Computed values

Al<sub>4</sub>NP<sub>2</sub>As (No. 115) was studied in GGA-PBEsol, where its Hill-averaged shear modulus G<sub>H</sub> equals 49.22 GPa, its aggregate Young's modulus Y (VRH) equals 126.4 GPa, its elastic stiffness coefficient c<sub>11</sub> equals 179.7 GPa, its elastic stiffness coefficient c<sub>12</sub> equals 55.14 GPa and its elastic stiffness coefficient c<sub>13</sub> equals 75.23 GPa.
Within MACE-MPA-0 (machine-learned potential), ordered In<sub>0.2</sub>Al<sub>0.8</sub>Sb (No. 119) is found to have a Hill-averaged shear modulus G<sub>H</sub> of 23.38 GPa, an aggregate Young's modulus Y (VRH) of 60.70 GPa, an elastic stiffness coefficient c<sub>11</sub> of 86.55 GPa, an elastic stiffness coefficient c<sub>12</sub> of 23.34 GPa, an elastic stiffness coefficient c<sub>13</sub> of 39.91 GPa and an elastic stiffness coefficient c<sub>33</sub> of 71.92 GPa.